Relaxed structures from a DFT study of interstitial H in amorphous In-Ga-Mg oxide (In:Ga:Mg = 1:1:1)

They can include metastable forms and reference structures, such as a clean host or a free molecule. Learned potentials proposed many of the starting structures, and made any amorphous part.

A periodic cell (Ga22HIn22Mg22O88, charge -1), relaxed in r2SCAN:
155
Lattice="12.4288 0 0 0 12.4288 0 0 0 12.4288" pbc="T T T"
O 6.82 8.833 0.094
In 1.973 0.17 0.189
O 5.304 6.159 0.246
Ga 1.344 4.479 0.424
O 8.393 1.658 0.496
In 6.737 4.592 0.492
O 8.377 5.845 0.504
O 5.766 2.808 0.637
O 8.393 11.365 0.563
O 0.186 2.756 0.731
O 2.123 6.314 0.662
Ga 9.628 0.347 0.763
Mg 6.63 0.927 0.808
Ga 11.483 6.883 0.826
Ga 8.415 9.526 0.811
O 3.366 1.538 0.947
Ga 11.022 3.777 0.961
O 12.364 8.482 1.012
In 2.088 8.789 0.963
O 12.162 5.227 1.303
In 5.319 7.915 1.497
O 4.793 9.971 1.533
O 1.127 0.368 2.106
O 2.218 4.104 2.102
O 11.174 10.869 2.15
O 10.379 0.974 2.38
O 5.791 0.232 2.473
O 10.027 3.981 2.461
Ga 2.59 5.955 2.518
O 3.371 7.757 2.46
O 8.728 8.775 2.453
O 7.019 4.771 2.592
In 8.368 6.495 2.571
O 10.623 6.866 2.578
In 1.052 2.384 2.687
In 1.565 10.858 2.761
In 4.004 1.232 2.942
In 11.108 8.932 2.856
Ga 5.086 11.004 2.974
Ga 9.515 2.402 3.157
O 7.78 1.823 3.287
O 6.362 7.49 3.255
O 1.196 6.611 3.518
Ga 6.753 3.31 3.558
O 3.442 11.63 3.602
Ga 10.77 12.028 3.569
In 11.952 5.444 3.73
O 4.031 5.551 3.709
O 0.485 9.444 3.987
O 5.104 2.712 4.076
O 0.016 3.475 4.1
Mg 8.211 9.64 4.142
O 6.465 10.623 4.108
Mg 7.411 0.048 4.21
O 2.538 2.034 4.229
Mg 2.205 8.151 4.275
Ga 4.987 6.976 4.432
O 9.188 11.446 4.392
O 8.594 6.204 4.642
O 11.958 0.233 4.827
In 3.414 3.929 4.827
O 10.005 2.321 4.93
O 10.097 8.92 4.854
O 4.173 8.539 5.044
H 2.712 11.347 5.254
O 7.274 3.534 5.416
Mg 11.849 2.254 5.516
Ga 9.777 7.224 5.502
O 11.527 6.598 5.608
Mg 5.782 9.619 5.637
Mg 12.234 8.62 5.654
Mg 7.377 5.379 5.875
O 4.69 0.342 6.008
O 2.17 5.087 5.977
O 5.632 6.164 5.994
O 7.524 0.913 6.086
Mg 2.819 1.139 6.059
Ga 8.66 2.423 6.072
In 5.729 2.131 6.191
O 1.595 8.224 6.196
O 2.343 11.386 6.168
O 7.659 9.652 6.377
In 9.566 10.523 6.458
In 0.291 11.838 6.568
O 3.816 2.862 6.684
O 1.011 1.646 6.826
Mg 3.121 9.208 6.882
O 11.641 10.034 6.892
O 11.567 3.762 6.954
Mg 2.012 6.627 7.149
In 1.207 3.814 7.214
O 9.535 7.259 7.309
O 4.869 10.06 7.287
Ga 4.682 11.84 7.563
Mg 11.259 6.144 7.66
O 7.754 5.123 7.777
Ga 5.198 6.418 7.796
O 9.691 12.067 7.762
O 9.042 2.592 7.858
O 3.671 7.431 7.871
In 7.912 0.707 8.276
O 6.287 2.372 8.26
Ga 8.152 6.804 8.364
Mg 6.564 9.765 8.435
Ga 10.657 3.281 8.499
O 0.902 5.625 8.483
O 6.5 7.624 8.462
O 0.378 11.982 8.633
Mg 4.216 2.974 8.7
Mg 12.372 9.52 8.72
O 3.497 0.15 8.772
O 5.156 4.831 8.781
O 6.152 11.971 8.801
Ga 6.853 4.009 8.943
O 2.02 9.55 8.937
Mg 0.999 1.49 8.952
O 2.229 3.209 8.981
O 11.591 7.726 9.069
O 10.528 4.988 9.235
O 11.501 1.946 9.444
Mg 10.749 12.303 9.492
In 3.476 8.323 9.811
O 8.077 9.756 9.897
In 1.957 11.41 9.94
Ga 2.05 4.748 9.977
Mg 12.08 6.074 10.114
O 5.307 9.32 10.096
O 11.197 10.361 10.132
O 8.788 0.61 10.17
O 8.492 7.019 10.165
Ga 4.885 0.288 10.25
O 3.029 6.308 10.272
In 9.994 8.61 10.261
O 4.601 2.087 10.484
O 7.661 3.946 10.635
Mg 6.94 8.234 10.608
O 1.266 0.979 10.866
Mg 7.912 11.469 10.954
O 0.629 4.686 11.121
In 9.358 5.296 11.081
Mg 8.724 2.298 11.17
O 3.596 11.683 11.299
Mg 11.969 1.937 11.405
O 10.904 6.66 11.566
O 6.145 12.152 11.605
O 10.3 3.416 11.752
O 3.134 4.186 11.802
In 5.068 10.287 11.946
O 1.206 10.683 11.936
O 11.009 0.181 11.98
Ga 3.606 6.133 11.999
O 3.618 8.369 11.992
Ga 4.164 2.696 12.159
O 9.95 9.141 12.319
In 11.579 10.523 12.283

A periodic cell (Ga22HIn22Mg22O88, charge -1), relaxed in HSE06:
155
Lattice="12.4288 0 0 0 12.4288 0 0 0 12.4288" pbc="T T T"
O 6.814 8.826 0.101
In 1.958 0.196 0.188
O 5.282 6.167 0.267
Ga 1.336 4.48 0.423
O 8.357 1.641 0.478
In 6.71 4.617 0.54
O 8.35 5.841 0.517
O 5.756 2.838 0.587
O 8.393 11.344 0.556
O 0.183 2.749 0.726
O 2.122 6.305 0.674
Ga 9.592 0.344 0.768
Mg 6.585 0.95 0.763
Ga 11.486 6.859 0.835
Ga 8.415 9.51 0.812
O 3.365 1.55 0.931
Ga 11.02 3.765 0.961
O 12.375 8.448 1.017
In 2.081 8.781 0.98
O 12.159 5.208 1.312
In 5.309 7.921 1.502
O 4.813 9.971 1.536
O 1.156 0.383 2.12
O 2.212 4.1 2.091
O 11.19 10.847 2.158
O 5.753 0.267 2.412
O 10.355 0.947 2.382
O 10.013 3.945 2.445
O 8.72 8.754 2.447
Ga 2.587 5.942 2.522
O 3.369 7.745 2.464
O 7.028 4.757 2.62
In 8.368 6.504 2.581
O 10.639 6.859 2.587
In 1.054 2.401 2.686
In 1.612 10.865 2.74
In 3.993 1.254 2.931
In 11.177 8.915 2.852
Ga 5.104 11.041 2.95
Ga 9.523 2.384 3.173
O 6.35 7.461 3.233
O 7.787 1.812 3.315
O 1.2 6.597 3.529
Ga 6.764 3.295 3.583
O 3.458 11.648 3.591
Ga 10.798 12.017 3.563
O 4.014 5.543 3.729
In 11.96 5.45 3.753
O 0.549 9.448 3.974
O 5.111 2.708 4.089
O 12.425 3.473 4.086
Mg 8.248 9.651 4.128
O 6.483 10.666 4.08
Mg 7.462 0.045 4.244
O 2.547 2.062 4.224
Mg 2.219 8.143 4.256
Ga 5.001 6.957 4.427
O 9.223 11.446 4.397
O 8.607 6.232 4.645
O 11.96 0.223 4.845
O 10.192 8.918 4.819
O 10.008 2.309 4.943
In 3.429 3.93 4.857
O 4.215 8.53 5.038
H 2.727 11.378 5.241
O 7.284 3.536 5.433
Mg 11.856 2.249 5.516
Ga 9.794 7.253 5.498
O 11.533 6.593 5.624
Mg 12.27 8.633 5.642
Mg 5.852 9.611 5.605
Mg 7.394 5.389 5.868
O 4.69 0.359 6.026
O 2.175 5.068 6.004
O 5.644 6.161 5.994
O 7.527 0.916 6.1
Mg 2.828 1.163 6.055
Ga 8.666 2.421 6.084
In 5.739 2.128 6.202
O 1.631 8.219 6.181
O 7.756 9.567 6.196
O 2.365 11.418 6.152
In 9.595 10.518 6.427
In 0.33 11.834 6.565
O 3.841 2.869 6.691
O 1.027 1.655 6.827
Mg 3.218 9.133 6.809
O 11.664 10.043 6.884
O 11.569 3.731 6.962
In 1.186 3.822 7.23
Mg 2.01 6.623 7.151
O 9.54 7.282 7.304
O 4.918 10.056 7.252
Ga 4.665 11.827 7.552
Mg 11.247 6.187 7.683
O 7.761 5.15 7.769
Ga 5.215 6.424 7.795
O 9.635 12.018 7.774
O 9.041 2.584 7.865
O 3.677 7.427 7.88
In 7.895 0.701 8.284
O 6.298 2.379 8.258
Ga 8.157 6.83 8.357
Ga 10.648 3.286 8.504
O 0.89 5.643 8.489
O 6.505 7.645 8.452
Mg 6.483 9.777 8.533
O 0.37 11.99 8.625
Mg 4.223 3.007 8.7
Mg 12.352 9.526 8.732
O 3.485 0.086 8.785
O 5.183 4.84 8.774
O 6.134 11.96 8.793
Ga 6.878 4.015 8.924
Mg 0.98 1.493 8.953
O 2.225 3.232 8.978
O 1.974 9.538 9.007
O 11.564 7.741 9.1
O 10.521 4.993 9.233
O 11.485 1.945 9.447
Mg 10.721 12.299 9.467
In 3.432 8.316 9.823
O 8.045 9.759 9.915
Ga 2.033 4.766 9.977
In 1.923 11.409 9.959
Mg 12.049 6.076 10.128
O 5.271 9.291 10.123
O 11.167 10.375 10.126
Ga 4.848 0.271 10.245
O 8.768 0.609 10.167
O 8.491 7.03 10.161
O 3.04 6.304 10.274
In 9.974 8.628 10.269
O 4.571 2.069 10.466
O 7.685 3.948 10.605
Mg 6.936 8.227 10.63
O 1.252 0.984 10.863
Mg 7.9 11.473 10.966
O 0.625 4.712 11.126
In 9.336 5.295 11.087
Mg 8.717 2.3 11.167
O 3.571 11.674 11.314
Mg 11.946 1.919 11.406
O 10.878 6.636 11.59
O 6.118 12.134 11.589
O 10.286 3.417 11.757
O 3.122 4.191 11.795
O 1.161 10.731 11.944
O 10.979 0.187 11.997
Ga 3.593 6.133 12.006
O 3.583 8.371 11.999
In 5.043 10.285 11.954
Ga 4.148 2.704 12.134
O 9.956 9.151 12.313
In 11.555 10.551 12.276
